Computed values

[r²SCAN+rVV10] acetylacetone (enol) adsorbed on chlorinated monoclinic HfO2(-111), with 2.3 terminal Cl and 6.9 bridging Cl per nm², coverage 0.76 per nm², intact: minimum nonbonded O(ads)···Cl(surf) distance = 3.15 Å, largest change in O-H bond length on adsorption = -0.013 Å